Relaxed structures from a DFT study of interstitial Pd in BiSbTe3 (P2/m)

They can include metastable forms and reference structures, such as a clean host or a free molecule. Learned potentials proposed many of the starting structures, and made any amorphous part.

A periodic cell (Bi10PdSb10Te30, charge +2), relaxed in r2SCAN+rVV10:
51
Lattice="-7.5259 8.6777 0.0044 5.0161 4.3389 10.3884 2.5098 8.6777 -10.3928" pbc="T T T"
Sb 1.258 10.857 -8.448
Bi -2.472 13.028 -8.342
Te 0.136 8.713 -6.707
Te 3.728 10.821 -6.684
Te 0.131 12.973 -6.718
Te -3.773 15.231 -6.628
Pd -2.495 17.361 -5.207
Te -1.164 6.524 -3.808
Te 2.615 8.684 -3.776
Te -1.168 10.852 -3.792
Te -5.097 13.005 -3.729
Te 2.414 13.06 -3.713
Te -1.174 15.212 -3.737
Bi -2.502 12.979 -2.074
Bi 5.022 12.995 -2.085
Sb 1.296 6.46 -2.032
Bi -2.435 8.676 -2.036
Sb -6.278 10.808 -2.044
Sb 1.261 10.887 -2.02
Sb 1.298 15.18 -1.97
Bi -2.441 17.338 -1.931
Te 0.026 4.448 -0.022
Te -3.73 6.495 -0.039
Te 0.027 8.678 -0.015
Te -3.747 10.87 -0.021
Te 3.778 10.858 0.014
Te 0.022 12.904 -0.01
Te -3.73 15.159 0
Te 3.785 15.187 -0.015
Te 0.061 17.362 0.033
Bi -5.044 8.688 1.903
Sb 6.265 10.897 1.939
Bi 2.545 4.378 2.049
Sb -1.219 6.47 1.987
Bi 2.486 8.68 2.011
Sb -1.251 10.887 2.003
Sb -1.202 15.221 2.018
Bi 2.502 13.025 2.08
Te 5.142 8.661 3.649
Te -2.572 8.668 3.749
Te -2.383 13.023 3.702
Te 1.219 6.509 3.762
Te 1.213 10.824 3.784
Te 1.234 15.198 3.79
Te 3.83 6.497 6.569
Te -3.705 10.793 6.607
Te -0.087 8.648 6.683
Te -0.075 13.028 6.71
Bi 2.56 8.662 8.281
Sb -1.207 10.802 8.423
Te -2.526 13.01 10.331

A periodic cell (Bi10PdSb10Te30, charge +4), relaxed in r2SCAN+rVV10:
51
Lattice="-7.5259 8.6777 0.0044 5.0161 4.3389 10.3884 2.5098 8.6777 -10.3928" pbc="T T T"
Te 2.498 8.693 -10.326
Sb 1.231 10.85 -8.292
Bi -2.518 13.06 -8.338
Te 0.095 13.031 -6.663
Te 0.045 8.662 -6.634
Te 3.708 10.865 -6.583
Te -3.816 15.178 -6.626
Te -1.198 6.483 -3.816
Te 2.465 8.69 -3.771
Te -1.192 10.846 -3.772
Te -1.203 15.146 -3.787
Te -5.117 12.985 -3.737
Te 2.442 13.033 -3.714
Sb 1.28 6.509 -2.112
Bi -2.438 8.628 -2.064
Bi -2.491 12.961 -2.069
Sb 1.308 10.807 -2.034
Sb -6.398 10.908 -2.047
Bi 5.003 13.06 -2.03
Sb 1.192 15.115 -2.022
Bi -2.48 17.281 -2.048
Te 0.009 8.641 -0.076
Te 0.015 13.061 -0.054
Te 0.001 4.322 -0.016
Te -3.778 6.532 0.02
Te 3.737 6.538 -0.019
Te -3.756 10.812 -0.025
Te 3.764 10.845 -0.009
Te 3.782 15.152 0.006
Te -0.022 17.299 0.032
Sb -1.234 10.855 1.752
Bi 2.506 4.293 1.996
Sb -1.143 6.476 2.05
Bi 2.535 8.62 2.012
Sb 6.232 10.89 2.036
Bi 2.479 13.085 2.032
Sb -1.183 15.27 2.017
Bi -5.073 8.732 2.054
Te -2.389 12.908 3.62
Te 5.084 8.648 3.708
Te -2.331 8.751 3.666
Te 1.245 6.457 3.767
Te 1.128 10.857 3.769
Te 1.198 15.211 3.781
Pd -1.251 10.86 5.188
Te 3.762 6.559 6.613
Te -3.645 10.842 6.61
Te -0.194 12.921 6.728
Te -0.119 8.786 6.755
Bi 2.493 8.723 8.38
Sb -1.277 10.854 8.633

A periodic cell (Bi10PdSb10Te30, charge +4, atomic moments summing to 1.4 μB), relaxed in r2SCAN+rVV10:
51
Lattice="-7.5259 8.6777 0.0044 5.0161 4.3389 10.3884 2.5098 8.6777 -10.3928" pbc="T T T"
Te 2.503 8.678 -10.366
Sb 1.253 10.872 -8.324
Bi -2.494 13.071 -8.317
Te 0.07 8.66 -6.662
Te 0.125 13.029 -6.66
Te 3.724 10.849 -6.598
Te -3.792 15.189 -6.62
Te -1.178 6.501 -3.822
Te 2.474 8.691 -3.759
Te -1.179 10.843 -3.797
Te -5.103 12.997 -3.75
Te -1.196 15.169 -3.819
Te 2.451 13.04 -3.737
Sb 1.297 6.485 -2.099
Bi -2.418 8.645 -2.056
Sb -6.345 10.856 -2.056
Bi -2.482 12.959 -2.102
Sb 1.199 15.106 -2.062
Sb 1.31 10.822 -2.032
Bi 5.022 13.061 -2.04
Bi -2.478 17.277 -2.049
Te 0.045 8.67 -0.053
Te 0.027 13.05 -0.067
Te 0.021 4.333 -0.012
Te -3.747 6.515 0.012
Te 3.774 6.545 -0.028
Te -3.741 10.84 -0.032
Te 3.782 10.844 -0.014
Te 3.79 15.144 -0.004
Te 0.005 17.309 0.039
Sb -1.232 10.848 1.776
Bi 2.508 4.291 2.019
Sb -1.144 6.503 2.043
Bi 2.54 8.627 2.009
Bi -5.067 8.709 2.029
Sb 6.256 10.875 2.008
Bi 2.514 13.09 2.018
Sb -1.16 15.268 2.039
Te -2.373 8.736 3.635
Te 5.112 8.649 3.707
Te -2.37 12.92 3.65
Te 1.253 6.472 3.767
Te 1.131 10.838 3.752
Te 1.235 15.198 3.792
Pd -1.236 10.845 5.185
Te 3.8 6.539 6.6
Te -3.605 10.855 6.611
Te -0.101 8.762 6.716
Te -0.102 12.949 6.735
Bi 2.546 8.722 8.348
Sb -1.237 10.845 8.589

A periodic cell (Bi10PdSb10Te30), relaxed in r2SCAN+rVV10:
51
Lattice="-7.5259 8.6777 0.0044 5.0161 4.3389 10.3884 2.5098 8.6777 -10.3928" pbc="T T T"
Sb 1.179 10.832 -8.545
Bi -2.521 13.077 -8.337
Te 0.105 12.988 -6.772
Te 0.068 8.686 -6.731
Te 3.529 10.881 -6.558
Te -3.799 15.212 -6.591
Te -1.201 6.504 -3.778
Te -1.207 10.851 -3.776
Te -1.232 15.174 -3.776
Te 2.407 8.68 -3.69
Te -5.111 13.023 -3.7
Te 2.409 13.041 -3.691
Sb 1.228 6.5 -2.019
Bi -2.471 8.68 -2.013
Sb -6.278 10.814 -2.023
Sb 1.239 10.853 -2.006
Bi -2.513 12.979 -2.03
Bi 5.037 13.029 -2.01
Sb 1.201 15.162 -2.03
Bi -2.537 17.299 -1.991
Te 0.03 4.312 -0.008
Te -3.748 6.521 -0.005
Te 3.747 6.488 0.001
Te -7.497 8.677 -0.013
Te 0.018 8.693 -0.007
Te -3.757 10.838 -0.02
Te 3.767 10.848 -0.003
Te -0.01 13.003 -0.008
Te 3.734 15.201 -0.019
Te -0.003 17.38 -0.012
Sb -1.179 6.448 1.864
Sb -1.208 15.26 1.882
Bi 2.511 8.681 2.031
Sb 6.298 10.886 1.982
Bi 2.472 13.026 2.026
Bi 2.518 4.284 2.139
Sb -1.254 10.843 2.074
Bi -4.982 8.763 2.157
Te 1.204 6.511 3.749
Te 5.129 8.677 3.651
Te -2.346 13.094 3.726
Te 1.203 15.209 3.728
Te -2.295 8.544 3.753
Te 1.232 10.852 3.774
Pd -3.839 10.778 3.946
Te 3.794 6.498 6.61
Te -0.073 8.69 6.716
Te -3.704 10.825 6.703
Te -0.057 13.019 6.704
Bi 2.534 8.681 8.368
Sb -1.211 10.845 8.413

A periodic cell (Bi10PdSb10Te30, charge +1, atomic moments summing to 0.7 μB), relaxed in r2SCAN+rVV10:
51
Lattice="-7.5259 8.6777 0.0044 5.0161 4.3389 10.3884 2.5098 8.6777 -10.3928" pbc="T T T"
Sb 1.26 10.854 -8.454
Bi -2.476 13.039 -8.348
Te 0.121 8.694 -6.717
Te 3.741 10.819 -6.666
Te 0.131 12.982 -6.726
Te -3.782 15.225 -6.632
Pd -2.492 17.36 -5.206
Te -1.17 6.517 -3.793
Te -1.17 10.846 -3.783
Te -1.187 15.215 -3.757
Te 2.552 8.685 -3.75
Te -5.095 13.012 -3.716
Te 2.421 13.049 -3.7
Bi -2.493 12.986 -2.064
Bi 5.028 12.988 -2.077
Sb 1.285 6.473 -2.016
Bi -2.45 8.672 -2.04
Sb -6.271 10.816 -2.033
Sb 1.263 10.871 -2
Sb 1.296 15.177 -1.967
Bi -2.453 17.34 -1.962
Te 0.029 4.398 -0.013
Te -3.732 6.496 -0.032
Te 0.023 8.677 -0.015
Te -3.743 10.863 -0.02
Te 3.777 10.859 0.006
Te 0.016 12.952 -0.015
Te -3.734 15.167 -0.003
Te 3.786 15.185 -0.017
Te 0.051 17.363 0.017
Bi -5.03 8.692 1.936
Sb 6.271 10.884 1.941
Bi 2.54 4.369 2.036
Sb -1.219 6.484 1.971
Bi 2.497 8.682 2.012
Sb -1.24 10.881 1.991
Sb -1.207 15.213 2.006
Bi 2.506 13.028 2.057
Te -2.511 8.668 3.72
Te 5.136 8.667 3.656
Te -2.384 13.022 3.695
Te 1.218 6.509 3.756
Te 1.217 10.835 3.769
Te 1.233 15.198 3.776
Te 3.829 6.492 6.583
Te -3.696 10.804 6.61
Te -0.077 8.66 6.69
Te -0.07 13.024 6.699
Bi 2.555 8.662 8.304
Sb -1.207 10.812 8.418
Te -2.516 13.008 10.345

A periodic cell (Bi10PdSb10Te30, charge +3, atomic moments summing to 0.7 μB), relaxed in r2SCAN+rVV10:
51
Lattice="-7.5259 8.6777 0.0044 5.0161 4.3389 10.3884 2.5098 8.6777 -10.3928" pbc="T T T"
Te 2.489 8.687 -10.359
Sb 1.243 10.87 -8.315
Bi -2.51 13.054 -8.339
Te 0.059 8.66 -6.66
Te 0.092 13.019 -6.662
Te 3.716 10.858 -6.596
Te -3.808 15.182 -6.634
Te -1.203 6.492 -3.809
Te -1.208 10.844 -3.772
Te -1.208 15.158 -3.796
Te 2.446 8.687 -3.748
Te -5.117 13.005 -3.737
Te 2.429 13.032 -3.718
Sb 1.27 6.49 -2.085
Bi -2.502 12.973 -2.063
Bi -2.445 8.64 -2.049
Sb 1.282 10.823 -2.017
Sb -6.356 10.872 -2.038
Bi 5.008 13.045 -2.036
Sb 1.192 15.124 -2.037
Bi -2.491 17.286 -2.044
Te -0.002 4.325 -0.008
Te -3.765 6.519 0.024
Te 3.749 6.538 -0.019
Te 0.017 8.654 -0.042
Te -3.765 10.829 -0.025
Te 3.759 10.843 -0.007
Te 0.005 13.047 -0.042
Te 3.768 15.152 0.005
Te -0.012 17.308 0.031
Sb -1.251 10.849 1.796
Bi 2.494 4.309 2
Sb -1.174 6.504 2.047
Bi 2.519 8.643 2.025
Bi -5.071 8.712 2.038
Sb 6.249 10.876 2.005
Bi 2.49 13.083 2.031
Sb -1.189 15.256 2.026
Te -2.403 12.923 3.647
Te -2.385 8.724 3.656
Te 5.095 8.654 3.703
Te 1.232 6.474 3.765
Te 1.13 10.85 3.764
Te 1.206 15.205 3.782
Pd -1.253 10.854 5.192
Te 3.784 6.537 6.614
Te -3.646 10.848 6.617
Te -0.109 8.762 6.731
Te -0.13 12.954 6.734
Bi 2.519 8.702 8.375
Sb -1.253 10.856 8.588

A periodic cell (Bi10PdSb10Te30, charge +3, atomic moments summing to 2.1 μB), relaxed in r2SCAN+rVV10:
51
Lattice="-7.5259 8.6777 0.0044 5.0161 4.3389 10.3884 2.5098 8.6777 -10.3928" pbc="T T T"
Te 2.49 8.688 -10.359
Sb 1.237 10.862 -8.334
Bi -2.515 13.064 -8.321
Te 0.057 8.664 -6.67
Te 0.1 13.029 -6.67
Te 3.702 10.851 -6.603
Te -3.82 15.194 -6.609
Te -1.195 6.497 -3.799
Te -1.199 10.835 -3.79
Te -1.219 15.169 -3.8
Te 2.452 8.689 -3.734
Te -5.12 12.999 -3.725
Te 2.43 13.033 -3.717
Sb 1.274 6.495 -2.067
Bi -2.502 12.964 -2.082
Bi -2.444 8.64 -2.05
Sb 1.28 10.821 -2.026
Sb -6.361 10.86 -2.028
Bi 5.007 13.054 -2.019
Sb 1.186 15.114 -2.035
Bi -2.498 17.29 -2.033
Te -0.001 4.333 -0.007
Te -3.768 6.515 0.014
Te 3.763 6.526 -0.015
Te 0.015 8.659 -0.046
Te -3.756 10.838 -0.019
Te 3.761 10.844 -0.009
Te 0.009 13.035 -0.05
Te 3.762 15.16 -0.005
Te -0.013 17.324 0.039
Sb -1.235 10.858 1.816
Bi 2.486 4.295 2.019
Sb -1.167 6.507 2.039
Bi 2.519 8.634 2
Bi -5.083 8.711 2.037
Sb 6.243 10.873 2.014
Bi 2.497 13.078 2.018
Sb -1.184 15.257 2.022
Te -2.391 8.727 3.654
Te 5.096 8.651 3.699
Te 1.158 10.841 3.744
Te -2.39 12.935 3.662
Te 1.232 6.483 3.768
Te 1.218 15.196 3.789
Pd -1.253 10.847 5.191
Te 3.785 6.529 6.614
Te -3.662 10.852 6.637
Te -0.123 8.751 6.724
Te -0.126 12.961 6.733
Bi 2.527 8.716 8.356
Sb -1.273 10.841 8.571

A periodic cell (Bi10PdSb10Te30, charge +2), relaxed in r2SCAN+rVV10 with forces of up to 0.11 eV/Å left:
51
Lattice="-7.5259 8.6777 0.0044 5.0161 4.3389 10.3884 2.5098 8.6777 -10.3928" pbc="T T T"
Te 2.509 8.677 -10.334
Sb 1.319 10.833 -8.355
Bi -2.523 13.012 -8.206
Te 0.081 8.692 -6.64
Te 3.768 10.82 -6.57
Te 0.129 13.014 -6.634
Te -3.787 15.208 -6.487
Te -1.353 15.174 -3.904
Te -1.145 6.504 -3.796
Te 2.418 8.673 -3.673
Te -1.219 10.793 -3.744
Te -5.132 13.002 -3.677
Te 2.473 12.965 -3.747
Sb 1.058 14.93 -2.201
Sb 1.25 6.472 -1.95
Bi -2.502 8.588 -2.039
Sb -6.261 10.768 -1.977
Sb 1.229 10.757 -1.978
Bi -2.561 12.939 -2.035
Bi 5.059 12.976 -2.01
Bi -2.517 17.343 -2.022
Pd 2.325 16.927 -1.097
Te 0.024 4.317 0.027
Te -3.813 6.407 -0.01
Te 0.013 8.675 -0.023
Te -3.729 10.813 0.011
Te 3.792 10.825 0.034
Te 0.046 13.07 -0.032
Te -3.736 15.154 0.019
Te 3.876 15.104 0.147
Te -0.097 17.399 0.124
Bi 2.521 4.309 2.045
Sb -1.238 6.457 2.026
Bi 2.489 8.655 2.044
Sb -1.238 15.174 2.019
Bi -5.052 8.645 2.1
Sb -1.225 10.852 2.052
Sb 6.252 10.859 2.064
Bi 2.502 13.028 2.102
Te 5.098 8.637 3.716
Te -2.385 8.699 3.697
Te -2.408 12.968 3.733
Te 1.211 6.467 3.763
Te 1.207 10.774 3.82
Te 1.198 15.144 3.845
Te 3.872 6.419 6.598
Te -0.068 8.713 6.578
Te -3.78 10.833 6.583
Te -0.06 13.035 6.661
Bi 2.633 8.615 8.259
Sb -1.305 10.805 8.265

A periodic cell (Bi10PdSb10Te30, charge +1, atomic moments summing to 0.7 μB), relaxed in r2SCAN+rVV10 with forces of up to 0.10 eV/Å left:
51
Lattice="-7.5259 8.6777 0.0044 5.0161 4.3389 10.3884 2.5098 8.6777 -10.3928" pbc="T T T"
Sb 1.273 10.803 -8.429
Bi -2.504 13.028 -8.387
Te 0.095 8.627 -6.727
Te 0.081 13.004 -6.707
Te 3.679 10.811 -6.648
Te -3.824 15.148 -6.641
Te -1.15 6.443 -3.839
Te -1.21 10.797 -3.845
Te -1.199 15.134 -3.777
Te 2.439 8.636 -3.711
Te -5.146 13.024 -3.664
Te 2.392 12.977 -3.705
Bi -2.566 8.598 -2.169
Bi -2.516 12.922 -2.114
Bi 5.021 12.958 -2.087
Bi -2.451 17.323 -2.065
Sb 1.225 10.755 -2.032
Sb 1.3 6.512 -1.929
Sb -6.354 10.914 -1.851
Sb 1.191 15.027 -1.92
Te -0.035 4.329 -0.021
Te -3.763 6.495 -0.016
Te -0.043 8.656 -0.035
Te -3.782 10.822 -0.013
Te 3.749 10.812 -0.037
Te -0.011 12.962 -0.031
Te 7.502 13.005 -0.012
Te -3.757 15.143 -0.033
Te 3.758 15.144 -0.042
Te -0.005 17.328 -0.013
Bi 2.482 8.614 1.948
Sb -1.212 15.211 1.949
Bi 2.48 4.304 2.024
Sb -1.281 6.528 2.033
Bi -5.084 8.642 1.994
Sb -1.325 10.834 1.993
Sb 6.269 10.803 1.958
Bi 2.53 13.039 1.979
Te 5.094 8.629 3.639
Te -2.461 8.656 3.689
Te 1.181 10.824 3.666
Te -2.456 12.975 3.669
Te 1.22 15.183 3.731
Te 1.214 6.484 3.752
Pd 1.107 10.947 6.385
Te -3.724 10.814 6.545
Te 3.827 6.484 6.629
Te -0.116 8.502 6.604
Te -0.204 13.246 6.552
Sb -1.163 10.829 8.138
Bi 2.495 8.649 8.284

A periodic cell (Bi10PdSb10Te30, charge +1, atomic moments summing to 0.7 μB), relaxed in r2SCAN+rVV10:
51
Lattice="-7.5259 8.6777 0.0044 5.0161 4.3389 10.3884 2.5098 8.6777 -10.3928" pbc="T T T"
Sb 1.17 10.825 -8.54
Bi -2.518 13.08 -8.32
Te 0.106 12.979 -6.763
Te 0.06 8.688 -6.725
Te 3.539 10.867 -6.559
Te -3.805 15.208 -6.581
Te -1.19 6.509 -3.779
Te -1.203 10.854 -3.783
Te -1.225 15.178 -3.786
Te 2.408 8.682 -3.698
Te -5.112 13.017 -3.708
Te 2.409 13.038 -3.694
Sb 1.232 6.494 -2.02
Bi -2.457 8.684 -2.019
Sb -6.279 10.803 -2.038
Sb 1.244 10.85 -2.007
Bi -2.51 12.981 -2.036
Bi 5.033 13.042 -2.012
Sb 1.203 15.159 -2.034
Bi -2.542 17.294 -1.999
Te 0.027 4.317 -0.009
Te -3.753 6.512 -0.007
Te 3.756 6.498 0.002
Te -7.504 8.676 -0.013
Te 0.017 8.676 -0.004
Te -3.768 10.84 -0.015
Te 3.767 10.85 -0.003
Te -0.009 13.004 -0.016
Te 3.734 15.2 -0.014
Te -0.006 17.377 -0.006
Sb -1.183 6.442 1.871
Sb -1.195 15.292 1.891
Bi 2.509 8.681 2.038
Sb 6.293 10.897 1.994
Bi 2.465 13.022 2.029
Bi 2.518 4.29 2.14
Sb -1.256 10.848 2.07
Bi -4.987 8.753 2.155
Te -2.306 8.546 3.75
Te 5.133 8.682 3.662
Te -2.341 13.091 3.732
Te 1.2 15.203 3.743
Te 1.194 6.505 3.758
Te 1.221 10.847 3.775
Pd -3.825 10.792 3.975
Te 3.796 6.503 6.598
Te -0.073 8.692 6.702
Te -3.707 10.837 6.697
Te -0.053 13.008 6.69
Bi 2.537 8.683 8.358
Sb -1.201 10.841 8.392

A periodic cell (Bi10PdSb10Te30), relaxed in r2SCAN+rVV10:
51
Lattice="-7.5259 8.6777 0.0044 5.0161 4.3389 10.3884 2.5098 8.6777 -10.3928" pbc="T T T"
Te 2.485 8.703 -10.386
Sb 1.284 10.845 -8.426
Bi -2.498 13.072 -8.383
Te 0.094 8.683 -6.726
Te 0.085 13.051 -6.709
Te 3.69 10.868 -6.641
Te -3.821 15.202 -6.646
Te -1.159 6.498 -3.821
Te -1.212 10.846 -3.818
Te 2.429 8.689 -3.696
Te 2.394 13.03 -3.685
Te -5.147 13.069 -3.651
Te -1.206 15.186 -3.748
Bi -2.569 8.652 -2.136
Bi -2.518 12.984 -2.089
Bi 5.022 13.001 -2.079
Bi -2.46 17.372 -2.052
Sb 1.223 10.811 -2.018
Sb 1.283 6.552 -1.917
Sb -6.353 10.935 -1.86
Sb 1.196 15.093 -1.875
Te -0.039 4.383 -0.02
Te -3.775 6.547 -0.008
Te -0.046 8.708 -0.03
Te -3.78 10.862 -0.019
Te 3.753 10.869 -0.029
Te -0.014 13.014 -0.019
Te -3.756 15.2 -0.019
Te 3.77 15.199 -0.03
Te -0.005 17.376 -0.009
Bi 2.488 4.358 2.019
Sb -1.286 6.546 1.992
Bi -5.076 8.697 1.99
Bi 2.482 8.683 1.958
Sb -1.32 10.872 1.986
Sb 6.272 10.861 1.964
Bi 2.526 13.077 1.974
Sb -1.214 15.259 1.951
Te 5.088 8.685 3.647
Te 1.216 6.534 3.731
Te -2.452 8.693 3.664
Te 1.177 10.883 3.672
Te -2.456 13.025 3.668
Te 1.23 15.234 3.721
Te -3.734 10.856 6.546
Pd 1.064 10.932 6.459
Te 3.818 6.526 6.633
Te -0.127 8.508 6.61
Te -0.187 13.293 6.551
Sb -1.162 10.864 8.118
Bi 2.484 8.697 8.285

A periodic cell (Bi10PdSb10Te30), relaxed in r2SCAN+rVV10:
51
Lattice="-7.5259 8.6777 0.0044 5.0161 4.3389 10.3884 2.5098 8.6777 -10.3928" pbc="T T T"
Sb 1.318 10.87 -8.372
Bi -2.53 13.02 -8.42
Te 0.076 8.67 -6.75
Te -3.817 15.235 -6.759
Te 0.1 13.001 -6.735
Te 3.743 10.868 -6.644
Pd -3.572 15.233 -4.03
Te -0.947 15.171 -3.898
Te -1.236 6.519 -3.796
Te 2.291 8.75 -3.76
Te -1.204 10.858 -3.806
Te -5.207 13.015 -3.742
Te 2.407 13.058 -3.661
Bi -2.507 13.113 -2.219
Bi -2.53 17.261 -2.214
Bi -2.524 8.701 -2.077
Bi 5.027 12.965 -2.099
Sb 1.199 6.521 -2.02
Sb -6.315 10.794 -1.929
Sb 1.184 10.91 -1.921
Sb 1.355 15.213 -1.861
Te -3.747 10.9 -0.055
Te -0.001 4.352 -0.021
Te -3.767 6.523 -0.042
Te 3.751 6.525 -0.02
Te -0.026 8.692 -0.032
Te 3.747 10.844 -0.04
Te -0.024 13.061 -0.032
Te 3.802 15.18 -0.021
Te -0.02 17.377 -0.025
Bi -4.981 8.762 1.928
Sb 6.224 10.864 1.932
Bi 2.512 4.389 1.986
Sb -1.243 6.515 1.973
Bi 2.474 8.69 1.965
Sb -1.23 10.882 1.984
Bi 2.484 13.025 1.967
Sb -1.24 15.237 1.992
Te -2.406 8.699 3.642
Te 5.068 8.694 3.642
Te 1.207 6.519 3.734
Te 1.201 10.871 3.734
Te -2.417 13.03 3.666
Te 1.216 15.213 3.74
Te 3.815 6.492 6.609
Te -3.729 10.835 6.553
Te -0.073 8.683 6.696
Te -0.118 13.04 6.682
Bi 2.535 8.673 8.312
Sb -1.279 10.83 8.367
Te -2.506 13.008 10.355

A periodic cell (Bi10PdSb10Te30, charge +2), relaxed in r2SCAN+rVV10 with forces of up to 0.14 eV/Å left:
51
Lattice="-7.5259 8.6777 0.0044 5.0161 4.3389 10.3884 2.5098 8.6777 -10.3928" pbc="T T T"
Sb 1.28 10.863 -8.404
Bi -2.519 13.028 -8.398
Te 0.106 8.665 -6.702
Te 0.09 13.01 -6.722
Te 3.728 10.838 -6.6
Te -3.793 15.148 -6.613
Te -1.249 6.515 -3.852
Te -5.061 13.096 -3.866
Te -1.128 15.22 -3.852
Te 2.465 8.745 -3.777
Te -1.137 10.789 -3.849
Te 2.41 13.034 -3.731
Sb 1.22 6.492 -2.156
Sb -6.458 10.595 -2.214
Bi -2.391 12.991 -2.214
Bi -2.454 8.668 -2.065
Bi 4.976 12.969 -2.085
Bi -2.492 17.299 -2.091
Sb 1.279 10.804 -2.038
Sb 1.264 15.185 -1.996
Pd -5.204 12.623 -1.148
Te -7.471 8.757 -0.073
Te -3.797 15.107 -0.067
Te 0.024 17.389 -0.07
Te -3.717 6.514 -0.008
Te 0.013 8.709 0.009
Te 3.806 10.844 -0.044
Te 0.025 13.037 -0.012
Te 3.8 15.185 -0.034
Te -0.088 4.418 0.072
Te -3.639 10.798 0.09
Sb -1.253 6.555 2.023
Bi 2.485 8.672 2.043
Sb -1.18 10.868 1.984
Sb 6.303 10.876 2.025
Bi 2.52 13.022 1.979
Sb -1.218 15.159 1.971
Bi 2.505 4.364 2.125
Bi -5.007 8.724 2.052
Te -2.416 8.724 3.699
Te 5.144 8.729 3.653
Te -2.377 13.047 3.708
Te 1.219 15.176 3.713
Te 1.247 6.556 3.849
Te 1.264 10.851 3.766
Te 3.694 6.52 6.457
Te -3.717 10.827 6.599
Te -0.027 12.989 6.596
Te -0.082 8.702 6.666
Bi 2.513 8.69 8.316
Sb -1.263 10.782 8.363

A periodic cell (Bi10PdSb10Te30, charge +2), relaxed in r2SCAN+rVV10:
51
Lattice="-7.5259 8.6777 0.0044 5.0161 4.3389 10.3884 2.5098 8.6777 -10.3928" pbc="T T T"
Sb 1.161 10.877 -8.35
Bi -2.558 13.016 -8.326
Te 0.032 8.707 -6.658
Te 3.684 10.849 -6.711
Te 0.034 13.015 -6.686
Te -3.812 15.203 -6.605
Pd 3.519 10.98 -4.046
Te -1.216 6.494 -3.769
Te 2.398 8.528 -3.778
Te -1.225 10.856 -3.837
Te 2.328 13.316 -3.814
Te -5.146 13.004 -3.689
Te -1.191 15.212 -3.737
Sb 1.342 10.842 -2.263
Bi -2.51 13 -2.073
Bi 4.948 12.987 -2.134
Bi -2.533 17.361 -2.07
Bi -2.447 8.69 -2.036
Sb -6.313 10.775 -2.008
Sb 1.157 6.346 -1.916
Sb 1.151 15.316 -1.813
Te -0.018 4.323 -0.018
Te -3.776 6.505 -0.016
Te 3.737 6.495 -0.026
Te -0.01 8.686 0.015
Te -3.779 10.846 -0.002
Te 3.752 10.864 0.002
Te 7.47 13.032 -0.024
Te -0.028 13.069 0.019
Te 3.73 15.205 0.014
Te -0.049 17.38 0
Bi 2.527 4.413 2.012
Sb -1.235 6.575 1.954
Bi -5.052 8.642 1.955
Bi 2.503 8.723 2.049
Sb -1.279 10.825 1.996
Bi 2.413 13.008 2.032
Sb -1.244 15.165 1.951
Sb 6.227 10.917 2.096
Te -2.454 8.668 3.664
Te 5.089 8.702 3.712
Te -2.429 12.996 3.688
Te 1.201 6.532 3.766
Te 1.179 10.83 3.788
Te 1.138 15.178 3.766
Te 3.802 6.494 6.568
Te -3.707 10.839 6.566
Te -0.148 8.732 6.73
Te -0.073 13.018 6.694
Bi 2.478 8.617 8.289
Sb -1.223 10.904 8.438

A periodic cell (Bi10PdSb10Te30, charge +2, atomic moments summing to 1.4 μB), relaxed in r2SCAN+rVV10:
51
Lattice="-7.5259 8.6777 0.0044 5.0161 4.3389 10.3884 2.5098 8.6777 -10.3928" pbc="T T T"
Sb 1.261 10.834 -8.45
Bi -2.458 13.026 -8.348
Te 0.105 8.69 -6.711
Te 3.748 10.803 -6.654
Te 0.142 12.967 -6.717
Te -3.753 15.227 -6.622
Pd -2.491 17.363 -5.21
Te -1.166 6.516 -3.808
Te -1.151 10.859 -3.779
Te -1.191 15.231 -3.769
Te 2.536 8.679 -3.742
Te -5.096 12.997 -3.714
Te 2.416 13.064 -3.704
Bi -2.434 8.669 -2.058
Bi -2.493 12.995 -2.062
Bi 5.013 13.002 -2.075
Sb 1.278 6.459 -2.013
Sb -6.261 10.806 -2.045
Sb 1.259 10.883 -2
Sb 1.292 15.195 -1.97
Bi -2.471 17.335 -1.94
Te -3.747 6.495 -0.063
Te 0.03 4.387 -0.002
Te 0.023 8.678 -0.015
Te -3.736 10.868 -0.024
Te 3.794 10.859 0.034
Te 0.015 12.963 -0.026
Te -3.745 15.161 -0.001
Te 3.786 15.185 -0.017
Te 0.054 17.366 0.006
Bi -5.011 8.697 1.911
Bi 2.543 4.361 2.033
Sb -1.213 6.473 1.969
Bi 2.482 8.685 2.03
Sb -1.235 10.893 1.987
Sb 6.276 10.902 1.958
Sb -1.221 15.227 2.02
Bi 2.488 13.024 2.062
Te -2.493 8.677 3.711
Te 5.117 8.669 3.667
Te -2.385 13.033 3.693
Te 1.198 6.492 3.755
Te 1.212 10.836 3.78
Te 1.23 15.211 3.774
Te 3.829 6.478 6.586
Te -3.724 10.803 6.601
Te -0.063 8.662 6.684
Te -0.055 13.026 6.693
Bi 2.573 8.666 8.296
Sb -1.209 10.796 8.401
Te -2.52 13.002 10.358
